Calculated properties

| formula | system | method | remark | energy of the molecule beside the bond before it reacts (relative to the free gas and the empty glass) [eV] |
|---|---|---|---|---|
| densified glassy SiO2 | reaction Si-O + HCl → Si-Cl + H-O of one molecule with one Si-O bond, one typical bond, r = 1.63 Å, θ(Si–O–Si) = 124°, nearest neighbors of attacked Si: 4 O, of leaving O: 2 Si | r2SCAN on r2SCAN+rVV10 geometries | not checked against measurements; the glass is a bond-switching model | 1.65 |
| SiOCN (amorphous, 11 at% H, model formula Si40O40N18C10H14) | reaction Si-O + HCl → Si-Cl + H-O of one molecule with one Si-O bond, representative scissile bond of 1.62 Å, attacked Si center bearing 3 O and 1 N, departing O 2-fold coordinated by Si with a bond angle of 120° | PBE0-D3(BJ) on r2SCAN+rVV10 geometries | not checked against measurements; the glass is a bond-switching model | -0.22 |
| organosilicate glass (SiCOH) with one methyl group to three Si (modelled as Si30C10O55H30) | reaction Si-O + HBr → Si-Br + H-O of one molecule with one Si-O bond, at one 1.63 Å bond picked as typical, with the attacked Si bonded to 3 O and 1 C, and the leaving O to 2 Si at an angle of 144° to the bond | r2SCAN+rVV10 | not checked against measurements; the glass is a bond-switching model | 0.00 |
| BPSG with an atomic ratio B:P:Si = 3:2:14 (modeled as Si28B6P4O75) | reaction P-O + CH3OH → P-OCH3 + H-O of one molecule with one P-O bond, one reaction site chosen for a low transition state: 1.56 Å bond, attacked P 4-fold coordinated by O, leaving O linked to 1 P and 1 Si at 147° from the bond | PBE0-D3(BJ) on r2SCAN+rVV10 geometries | not checked against measurements; the glass is a bond-switching model | -0.54 |
| glassy SiO_x at x = 1.75 (Si40O70 structural model) | reaction Si-Si + H2 → Si-H + H-Si of one molecule with one Si-Si bond, at one 2.37 Å Si–Si bond chosen for both a low-energy transition state and a low-energy product, with the attacked Si bonded to 3 O and 1 Si and the leaving Si bonded to 3 O and 1 Si at 107°, 110° and 112° to the bond | PBE0-D3(BJ) on r2SCAN+rVV10 geometries | not checked against measurements; the glass is a bond-switching model | -0.14 |